ScAlBr6 [No. 146], (10-14)-oriented surface; r2SCAN+rVV10; surface energy: 0.24 J/m2
OsGeSi [No. 64], (221)-oriented surface; DFT-r2SCAN; surface energy: 1.69 J/m2